Calculated properties

Calculations on a neutral N vacancy in Ba3ZnON2 (space group P4/mmm) with DFT (r2SCAN) yield a vacancy-induced change in total magnetic moment of 0.00 Bohr magnetons.
Calculations on a neutral vacancy on the In sublattice (V_In) in HfIn2S3 (space group P21/m, no. 11) with DFT (r2SCAN) yield a vacancy-induced change in total magnetic moment of 0.00 Bohr magnetons.
Calculations on a neutral vacancy on the Y sublattice (V_Y) in Pt3SiY4 (space group Pmm2, no. 25) with DFT (r2SCAN) yield a vacancy-induced change in total magnetic moment of 0.00 Bohr magnetons.
With r²SCAN+rVV10, we obtain for a neutral vacancy on the Bi sublattice (V_Bi) in Ba2BiFeSe5 (space group Pnma, no. 62) a vacancy-induced change in total magnetic moment of 1 Bohr magnetons.
With DFT (r2SCAN), we obtain for a neutral vacancy on the N sublattice (V_N) in N2OZr2 (space group Ibca, no. 73) (remark: unsure) a vacancy-induced change in total magnetic moment of 0.00 Bohr magnetons.
With DFT (r2SCAN), we obtain for a neutral vacancy on the O sublattice (V_O) in double perovskite DyO6RuSr2 (remark: 4f moments left out) a vacancy-induced change in total magnetic moment of 1.01 Bohr magnetons.
Calculations on a neutral vacancy on the Te sublattice (V_Te) in chalcopyrite copper gallium telluride (space group I-42d, no. 122) with r²SCAN+rVV10 yield a vacancy-induced change in total magnetic moment of 0.00 Bohr magnetons.
With hybrid DFT (HSE06), we obtain for a neutral Se vacancy in CdZn4Se4S (space group Imm2) a vacancy-induced change in total magnetic moment of 0.00 Bohr magnetons.